Simulation summary

DFT (r2SCAN) predicts that the (11-23) surface of C14 FeBe2 (P63/mmc) has a surface formation energy of 3.09 J/m^2.